low-temperature LaIr2Si2(103) surface, Ir termination above Si | r²SCAN | average surface stress (fxx + fyy)/2 (positive in tension) -0.4 N/m
ZnTe (zinc telluride) [P6_3mc, hexagonal], V_Zn center, site 2b at 1/3 2/3 0.12 | HSE06 | (1-/2-) charge transition level above the VBM 0.64 eV | (1-/2-) charge transition level below the CBM 1.69 eV